First-principles data

TASK gives Sn on Zn's site near the interface of amorphous Al2O3 on amorphous InGaZn4O7 (1.4 Å into the amorphous InGaZn4O7 from interface 2, at a site bonded to 4 O) (remark: one site in one model; the glass itself may hold the carrier; includes a wider rearrangement of the stack; not converged with the cell's size; the same calculation in HSE06 missed its lab check) a thermodynamic charge-state transition energy (+2/0) measured from the valence band top of amorphous InGaZn4O7 of 1.56 eV.
r²SCAN predicts that In on Hf's site near the interface of amorphous HfO2 on amorphous InGaZn4O7 (6.0 Å into the amorphous HfO2 from interface 2, at a site bonded to 6 O) (remark: one site in one model; a metastable level in HSE06; involves a charge at which the stack's own anions bond to each other; the same calculation in HSE06 missed its lab check) has a thermodynamic charge-state transition energy (+1/0) measured from the valence band top of amorphous InGaZn4O7 of 0.95 eV.